Computed values

LaLuS3 in Cmcm by r2SCAN+rVV10 -> decomposition energy for release of solid S 2.52 eV per S atom, relative mass loss Δm/m0 for the first S removal step 2.0 %
Na2ZrS3 in C2/m by r2SCAN -> decomposition energy for release of solid S 2.77 eV per S atom, relative mass loss Δm/m0 for the first S removal step 13.7 %
SmCuS2 (samarium copper sulfide) in P21/c, No. 14 by r2SCAN -> decomposition energy for release of solid S 0.97 eV per S atom, relative mass loss Δm/m0 for the first S removal step 5.8 %
paraelectric Sn2P2S6 by r2SCAN+rVV10 -> decomposition energy for release of solid S 0.54 eV per S atom, relative mass loss Δm/m0 for the first S removal step 26.1 %